{"formula": "H-terminated Si(110) with an additional 9.6 H per nm²", "case": "recoil ejection of SiH3 from the surface, SiH3 with 1 Si-Si bond to the surface given a translational kick straight out along the normal, its Si starting 2.44 Å under the highest atom, in a 1.25 nm² cell at 0 K", "xc": "HSE06 on r²SCAN geometries", "remark": "the same calculation in r2SCAN missed its lab check on differences between elements' cohesive energies", "frozen-geometry removal energy E_rem of neutral SiH3 [eV]": 3.19}
{"formula": "reconstructed bare m-HfO2 (001), with O swapped for 2 Cl at 0.9 nm⁻²", "case": "recoil ejection of HfCl from the surface, surface-normal impulse toward the vacuum on all of HfCl, linked to the slab by 4 Hf–O bonds, its Hf located 1.77 Å below the uppermost atom, 1.06 nm² cell at 0 K", "xc": "r²SCAN+rVV10 on r²SCAN geometries", "remark": "not checked against measurements", "frozen-geometry removal energy E_rem of neutral HfCl [eV]": 19.19}